First-principles data

r2SCAN run on TiVMn2 [P4/mmm] finished: volume = 13.3 Å³/atom
r2SCAN+rVV10 run on H1 K1 Se1 [P2_1/m, monoclinic] finished: mean Bader basin volume (K) = 22.3 Å³, mean Bader basin volume (H) = 8.3 Å³, mean Bader basin volume (Se) = 44.0 Å³
r2SCAN run on Au6 Hf1 Sc1 [Pmm2, orthorhombic] finished: states at the Fermi level = 0.35 per eV per atom
r2SCAN+rVV10 run on C9H6Cd2Cl3N7 [P2_1, monoclinic] finished: hole mass (along b) = 9.2 m_e, hole mass (at 5° from [10−1]) = 9.3 m_e
r2SCAN run on C2 Cu1 Hf4 In1 [P-6m2, hexagonal] finished: resistivity times mean free path along worst axis = 46.9 ×10⁻¹⁶ Ω m²
r2SCAN run on Au1 Mg3 Zn1 [Imma, orthorhombic] finished: mean Bader charge (Mg) = 1.48 e, mean Bader charge (Au) = -2.59 e, mean Bader charge (Zn) = -1.84 e
r2SCAN+rVV10 run on S3 Sr1 Th1 [Pnma, orthorhombic] finished: field gradient Vzz (Sr) = 4.46 ×10²¹ V/m², field gradient's asymmetry (Sr) = 0.99, quadrupole coupling size (Sr) = 32.9 MHz, highest NQR line (Sr) = 5.03 MHz, field gradient Vzz (Th) = -10.7 ×10²¹ V/m², field gradient's asymmetry (Th) = 0.27
r2SCAN + spin-orbit coupling run on Ga1 Ir4 Mn3 [Pmmm, orthorhombic] finished: magnetic anisotropy constant = 4.85 MJ/m³, magnetic anisotropy energy = 1.1 meV per magnetic atom
r2SCAN run on Cr4 Cu1 Se8 V1 [F-43m, cubic] finished: effective density of valence states at 300 K = 1.1e+20 per cm³, distance to the next valence band of its spin = 0.00 eV, distance to the valence top of the other spin = 0.34 eV
r2SCAN run on O6 Pd1 Te1 Tl1 [P-31c, trigonal] finished: nearest neighbours (Te–O) = 1.95 Å, nearest neighbours (Pd–O) = 2.02 Å, nearest neighbours (Tl–O) = 2.37 Å
r2SCAN+rVV10 run on As2 Ca1 Mg1 Sn1 [Cmc2_1, orthorhombic] finished: mean Bader charge (Ca) = 1.45 e, mean Bader charge (Mg) = 1.60 e, mean Bader charge (Sn) = 0.40 e, mean Bader charge (As) = -1.73 e
r2SCAN run on Al8 Cu3 Y3 [Immm, orthorhombic] finished: resistivity times mean free path along worst axis = 35.7 ×10⁻¹⁶ Ω m²